First-principles data

Formula, Symmetry, Case, Functional, Remark, Result, experimental value
ordered InSe0.5S0.5, "Cm, no. 8", "freestanding sheet, 2 ML", PBE+D3(BJ), doubtful, E_vac − E_VBM 5.9 eV, -
HfSnO4, Cmmm, "(100) surface, 13.4 Å film", DFT-PBE, doubtful: it includes the strain energy of another functional's geometry, specific surface energy 0.9 J/m2, -
InSe (indium(II) selenide), "R3m, no. 160", -, optB86b-vdW, -, computed bandgap 0.2 eV, "band gap = 1.25 eV (γ, single crystal, 298 K, PL peak energy, exfoliated multilayer flake about 20 nm thick, photoluminescence)"
TaWMo5P7, "P3m1, no. 156", "neutral antisite Ta on the P sublattice (TaP) (site 3 of 7), supercell size: 42 atoms, reference: pure elements", DFT-PBE, -, formation energy E_f 4.2 eV, -
Au (gold), -, "(111)-oriented film, ≈12 Å thick, Au → Fe substitution at the outermost Au sites", DFT (LDA), -, computed bandgap 0.0 eV, -
LiC, "Immm, no. 71", "Ca incorporated on the Li sublattice (CaLi), site fraction 1/16", optB86b-vdW, -, computed largest energy gap near the Fermi level 2.959 eV; computed occupied-unoccupied gap 0.000 eV, -
MgAl2, "Cmcm, no. 63", "(100) surface, film 4.2 angstroms in thickness", DFT (LDA), doubtful: it includes the strain energy of another functional's geometry, specific surface energy 1.1 J/m2, -
MoWReS5Se, -, sheet, MACE-MPA-0 (machine-learned potential), -, mixing energy relative to isostructural Mo2ReS5Se and W2ReS5Se sheets 8.077 meV atom⁻¹, -
ordered Si1.5Ge0.5C, "I-4m2, no. 119", "(100) surface, film 9.8 angstroms in thickness", PBE+D3(BJ), -, WF 4.6 eV, -
Mo3ReS4Te4, "Pm, no. 6", -, PBE+D3(BJ), -, unit-cell edge length a 5.721 Å; length of lattice vector b 3.284 Å; unit-cell parameter c 13.02 Å, -
NaBaSrO6Cl, F-43m, -, DFT-PBEsol, -, CBM effective mass 0.52 m_0, -
ordered HgSe0.5Te0.5, "P3m1, no. 156", -, Stillinger-Weber (force field), -, average volume per atom 31 A^3/atom, -
ordered Hf0.25Zr0.75O2, "I-42m, no. 121", -, SevenNet-0 (machine-learned potential), -, ΔE_f -3.4 eV/atom, -
Pt2GeSi, Pmma, "Sn substituting for Ge, 1 in 8", DFT (LDA), doubtful, "near-Fermi-level density of states (DOS, window half-width ≈ 0.4 eV) 0.215 states/eV per atom", -
HfMoN2, "Pnnm, no. 58", -, DFT-PBEsol, -, average volume per atom 11 A^3/atom, -
Ge2Si, "C2/m, no. 12", "Mn incorporated on the Si sublattice (MnSi) (next to 4 Ge), 25% Mn-doped", DFT (LDA), -, net spin magnetic moment per cell 3.055 Bohr magnetons; maximum local spin moment 3.055 Bohr magnetons, -
InAlGa3Sb5, "Pm, no. 6", -, DFT-PBEsol, -, mixing energy relative to InGa4Sb5 and InAl4Sb5 in the R3m structure 2.212 meV atom⁻¹, -
ordered Sb2Se1.5Te1.5, "C2/m, no. 12", "Cl incorporated on the Se sublattice (ClSe) (3-fold site), 8.33% Cl-doped", PBE+D3(BJ), -, unit-cell edge length a 19.47 Å; length of lattice vector b 4.183 Å; unit-cell parameter c 7.233 Å; average distance from the impurity site to the 3 nearest atoms 2.945 Å; ΔV_atom/V_atom 1.139 %, -
In6Al, "C2/m, no. 12", "(100) surface, film 11.7 angstroms in thickness", DFT-PBE, -, mean nearest-neighbor separation 3.133 Å; film thickness (nucleus to nucleus) 9.757 Å; shortest nearest-neighbor distance 3.012 Å, -
ZrS (zirconium monosulfide), "P4/nmm, no. 129", "(110) surface, film 5.1 angstroms in thickness", RPBE, -, WF 3.0 eV, -
MgHfO3 (magnesium hafnate), "I4/mcm, no. 140", -, DFT-r2SCAN, -, computed bandgap 2.8 eV, -
rocksalt lead(II) telluride, "Fm-3m, no. 225", "(110) surface, film 6.9 angstroms in thickness", vdW-DF2, -, WF 4.5 eV, "PbTe (cubic, Fm-3m): work function = 5 eV (298 K)"
Al3Ga2As3Sb2, "R3m, no. 160", -, DFT-PBE, -, average volume per atom 26 A^3/atom, -
Mg4S2SeTe, "P3m1, no. 156", "(11-20) surface, film 4.2 angstroms in thickness", DFT-PBE, -, E_vac − E_VBM 6.3 eV, -
In2Al2Se3S3, "C2, no. 5", -, DFT-PBE, doubtful: it includes the strain energy of another functional's geometry, mixing energy relative to InAlS3 and InAlSe3 in the R32 structure 7.502 meV atom⁻¹, -
CrTaO4, Pmn21, "(100) surface, 7.6 Å film", WC, -, E_vac − E_VBM 5.1 eV, -
B2NP, "R3m, no. 160", "Ga incorporated on the B sublattice (GaB) (next to 1 N), site fraction 1/26", DFT-PBE, doubtful: it includes the strain energy of another functional's geometry, energy of substitution 4.9 eV, -
PdSn4, Ccce, "(001) surface, 6.4 Å film", DFT-r2SCAN, -, "near-Fermi-level density of states (DOS, window half-width ≈ 0.2 eV) 0.439 states/eV per atom", -
Mo2Cr, "I4/mmm, no. 139", "(110) surface, film 10.9 angstroms in thickness", DFT-PBE, doubtful, "near-Fermi-level density of states (DOS, window half-width ≈ 0.2 eV) 0.895 states/eV per atom", -
Al2InGaSe4, -, sheet, DFT-HSE06, -, computed bandgap 2.7 eV, -
Al5NP4, "Imm2, no. 44", "(100) surface, film 7.5 angstroms in thickness", PET-OMat-S+D3(BJ) (machine-learned potential), -, specific surface energy 1.1 J/m2, -
Fe4Ni3, "C2/m, no. 12", -, MACE-MPA-0 (machine-learned potential), -, lowest optical phonon frequency at Γ (imaginary shown as negative) 34.44 cm^-1, -